Computed values

PET-OMat-S (machine-learned potential) predicts that neutral V_{Mo} in hexagonal TaMo2CN2 in P-6m2 (24-atom cell, μi = μi(pure element)) has a defect formation enthalpy ΔHf of 3.12 eV.
PBEsol+DMFT gives rhombohedral Mn2CrGeS6 in R3 a largest long-lived d-shell local moment in the paramagnetic state of 3.807 μB and a maximum instantaneous local moment of a d shell of 3.954 μB.
r²SCAN gives tetragonal ordered Ba0.5Sr0.5LaF5 in I4/mmm a mh* (harmonic average over directions) of 2.973 m_0.
PBEsol+SOC gives a tetragonal intermetallic TiVAl2(110) slab in P4/mmm (film thickness 3.8 Å) a N(E) within ~0.2 eV of EF of 0.850 states/eV per atom, a largest local spin magnetic moment μ_spin of 0.631 μB and a largest orbital moment magnitude on any atom of 0.009 μB.
HSE predicts that a rhombohedral intermetallic Ni3Fe(11-20) slab in R-3m (film thickness 4.9 Å) (remark: doubtful: the run may have ended in a false, metastable or unconverged electronic or spin state) has a magnetic moment per atom of 1.50 μB/atom.
r²SCAN predicts that a (100) film of ScPd2Cu (about 10 Å thick ({110} on the underlying tetragonal axes), with Au for the outermost Cu) has a N(E) within ~0.2 eV of EF of 0.411 states/eV per atom.
GGA-PBEsol predicts that Cr substituting for Zn in Cu2ZnSnS4 in I-4 (1 in 4) has a total spin moment per cell of 3.926 μB and a largest local spin magnetic moment μ_spin of 3.134 μB.
rev-vdW-DF2 predicts that Pb substituting for Pd in PdCu3N in Pm-3m (1 in 8) has a N(E) within ~0.4 eV of EF of 0.200 states/eV per atom.
GGA-PBEsol gives Fe_{V} in cubic V3Te (vanadium telluride) in Pm-3n (substituted fraction x = 1/24) a N(E) within ~0.4 eV of EF of 0.716 states/eV per atom, a spin polarization near EF of 2.27 %, a total spin moment per cell of 0.969 μB and a largest local spin magnetic moment μ_spin of 1.014 μB.
SG4 predicts that the (010) surface of Ba2CaWO6 in C2/m (5.9 Å film) (remark: doubtful: it includes the strain energy of another functional's geometry) has a γ_surf of 0.87 J/m2.
HISS+SOC predicts that an orthorhombic Rb2MgHF3(100) slab in Immm (film thickness 4.0 Å) has a VBM depth below vacuum of 5.54 eV.
r²SCAN+rVV10 predicts that Hg_{Zn} (site 3 of 4) in tetragonal ordered ZnS0.875Se0.125 in P-4m2 (x_Hg = 12.5%) has a calculated largest gap near EF of 1.632 eV and a calculated ε(lowest unoccupied) − ε(highest occupied) of 1.632 eV.